First-principles data

| Compound | Symmetry | System | Theory | Remark | Result | measured |
|---|---|---|---|---|---|---|
| Ni | Im-3m | - | CHGNet 0.3.0 (machine-learned potential) | doubtful: the cell is unstable against strain in DFT | single-crystal elastic constant C11 143.1 GPa; single-crystal elastic constant C12 213.3 GPa; single-crystal elastic constant C44 114.5 GPa | - |
| WReSTe3 | P3m1 | - | PBE+D3(BJ) | - | electronic density of states near the Fermi level (within about 0.2 eV) 0.506 states/eV per atom | - |
| zinc-blende gallium nitride | F-43m | - | mBJ | - | calculated VBM–CBM gap 2.9 eV | band gap = 3.3 eV (zincblende, 0 K) |
| Sn3Ge3Si2 | Pmm2 | - | GGA-PBEsol | - | unit-cell parameter a 4.174 angstrom; b-axis length 4.223 angstrom; unit-cell parameter c 11.93 angstrom; ρ_calc 4.976 g/cm3; avg. NN distance r_NN 2.537 angstrom; distance from silicon to the closest atom in its first coordination shell 2.466 angstrom | - |
| cubic SnTiO3 | Pm-3m | - | GGA-PBEsol | - | hole effective mass (harmonic mean over directions) 0.335 mₑ | - |
| Hf5C2N3 | R-3m | - | GGA-PBE | - | heat of formation -1.5 eV atom⁻¹ | - |
| TiPtSi2 | Pmn21 | - | GGA-PBEsol | - | unit-cell parameter a 3.544 angstrom; b-axis length 5.459 angstrom; unit-cell parameter c 6.227 angstrom; ρ_calc 8.246 g/cm3; avg. NN distance r_NN 2.507 angstrom | - |
| δ-titanium nitride | - | +0.75% uniaxial deformation along [110] | DFT-LDA | - | wavenumber of the lowest-lying optical phonon at the Brillouin zone centre (negative if imaginary) 544.4 1/cm | - |
| Au3Se2 | P-421m | - | GGA-PBEsol | - | V/N 22 A^3/atom | - |
| Ti2Mo2CN3 | P3m1 | - | WC | doubtful | magnetic moment 0.1 Bohr magnetons per atom | - |
| NbV2Pd5Ni4 | Pmmn | - | GGA-PBE | - | maximum atom-resolved spin moment 0.250 Bohr magnetons | - |
| MgZnO2 | R-3m | +1% equibiaxial strain in (0001) | GGA-PBEsol | - | strain along the (0001) plane normal -0.621 % | - |